r2SCAN run on Sr2IrAu3Sn4 in P-4m2 finished: nearest-neighbour Au–Sn distance = 2.69 Å, nearest-neighbour Ir–Sn distance = 2.69 Å, nearest-neighbour Sr–Ir distance = 3.56 Å
r2SCAN run on BaMg₃ in Cmcm, orthorhombic finished: nearest-neighbour spacing d(Mg–Mg) = 3.12 Å, nearest-neighbour Ba–Mg distance = 3.46 Å
r²SCAN+U run on Cl₄NpO₂Rb₂ in C2/m, monoclinic finished: nearest-neighbour Np–O distance = 1.75 Å, nearest-neighbour Np–Cl distance = 2.67 Å, nearest-neighbour Rb–O distance = 3.24 Å
r2SCAN run on Ga₃Hf₃Sb₃Ti₇ in P6̄2m, hexagonal finished: nearest-neighbour spacing d(Ti–Ti) = 2.56 Å, nearest-neighbour Ti–Ga distance = 2.70 Å, nearest-neighbour Ti–Sb distance = 2.79 Å, nearest-neighbour Hf–Sb distance = 2.81 Å
r2SCAN run on ErNi₁₀Si₂ in P4/nmm, tetragonal finished: nearest-neighbour Ni–Si distance = 2.29 Å, nearest-neighbour spacing d(Ni–Ni) = 2.38 Å, nearest-neighbour Er–Ni distance = 2.85 Å
r²SCAN+rVV10 run on CsI₄KSr in I4mm, tetragonal finished: nearest-neighbour Sr–I distance = 3.15 Å, nearest-neighbour K–I distance = 3.47 Å, nearest-neighbour Cs–I distance = 3.63 Å
r²SCAN+rVV10 run on BrClHg₂P in C2/m, monoclinic finished: nearest-neighbour spacing d(P–P) = 2.19 Å, nearest-neighbour Hg–P distance = 2.42 Å, nearest-neighbour Hg–Cl distance = 2.45 Å, nearest-neighbour Hg–Br distance = 2.94 Å
r²SCAN+rVV10 run on Ag₂Cl₆HgPd in P1̄, triclinic finished: nearest-neighbour Pd–Cl distance = 2.30 Å, nearest-neighbour Hg–Cl distance = 2.36 Å, nearest-neighbour Ag–Cl distance = 2.58 Å
r2SCAN run on Ti2RhGe2 in C2/m finished: nearest-neighbour Rh–Ge distance = 2.37 Å, nearest-neighbour Ti–Ge distance = 2.61 Å
r²SCAN+rVV10 run on Ho₃NTe₃ in P2₁/c, monoclinic finished: nearest-neighbour Ho–N distance = 2.18 Å, nearest-neighbour Ho–Te distance = 2.99 Å
r2SCAN run on mu-Co₇Mo₆ finished: nearest-neighbour spacing d(Co–Co) = 2.36 Å, nearest-neighbour spacing d(Mo–Mo) = 2.41 Å, nearest-neighbour Mo–Co distance = 2.63 Å
r²SCAN+rVV10 run on C₁₈H₄Cl₄N₄S₄ in P1̄, triclinic finished: nearest-neighbour C–H distance = 1.08 Å, nearest-neighbour C–N distance = 1.30 Å, nearest-neighbour spacing d(C–C) = 1.35 Å, nearest-neighbour C–Cl distance = 1.72 Å, nearest-neighbour C–S distance = 1.74 Å
r2SCAN run on AlHfPt₂Sr in I4̄m2, tetragonal finished: nearest-neighbour Hf–Pt distance = 2.65 Å, nearest-neighbour Pt–Al distance = 2.65 Å, nearest-neighbour Sr–Pt distance = 3.33 Å
r2SCAN run on Li3In(BO3)2 in P21/c finished: nearest-neighbour B–O distance = 1.37 Å, nearest-neighbour Li–O distance = 1.85 Å, nearest-neighbour In–O distance = 2.05 Å
r2SCAN run on As₂CaNi₂Y in P3̄m1, trigonal finished: nearest-neighbour Ni–As distance = 2.32 Å, nearest-neighbour Y–Ni distance = 3.00 Å, nearest-neighbour Ca–As distance = 3.09 Å
r2SCAN run on Ga₂Rh₅Y₂Zn in P4/mbm, tetragonal finished: nearest-neighbour Rh–Ga distance = 2.46 Å, nearest-neighbour Rh–Zn distance = 2.70 Å, nearest-neighbour Y–Ga distance = 2.76 Å